DFT results

Crystal; Symmetry; System; Method; Remark; Result
PdSi2; Fm-3m; -; PBEsol; -; calculated band gap 0.0 eV
Nb3Ru; Cmcm; +3% equibiaxial strain in (001); r²SCAN; -; "longest distance from Nb to its first shell of neighbours 2.884 Å; strain normal to the (001) plane -3.008 %"
InSc3O6; Cm; on the lattice of InGa3O6; r²SCAN; doubtful; mean electron mass 1.55 m_e
HfNbTa; P3m1; -; r²SCAN; -; energy of formation 0.1 eV/atom
K2ZrTiO6; Cm; -; DD-r2SCANH; -; calculated band gap 4.9 eV
Pt5Ni3; Cmmm; no spin; WC; doubtful: it includes the strain energy of another functional's geometry; energy relative to the ferromagnetic start 24.87 meV per Ni atom
CrO; P42/mmc; -1.6% biaxial strain in the (001) plane; r²SCAN; -; volume 11 Å³/atom
CH8N4O4Te; P-1; -2% biaxial strain in the (100) plane; HSE06+D3(BJ); -; calculated band gap 4.6 eV